Simulation summary

[hybrid DFT (HSE06)] interstitial oxygen near the interface between amorphous Al2O3 and the underlying amorphous InGa3Zn2O8, 0.9 Å into the amorphous InGa3Zn2O8 from interface 2, bonded to 1 Al + 1 In + 1 O at charge +2, bonded to 1 Ga + 1 In + 1 Zn at charge -2 (remark: one site in one model; a metastable level; the glass itself may hold the carrier; not converged with the cell's size; this method missed its lab check): transition level above valence band of amorphous InGa3Zn2O8 (+2/+1) = 0.96 eV, transition level below conduction band of amorphous InGa3Zn2O8 (+2/+1) = 1.90 eV, transition level above valence band of amorphous Al2O3 (+2/+1) = 0.58 eV, transition level below conduction band of amorphous Al2O3 (+2/+1) = 4.86 eV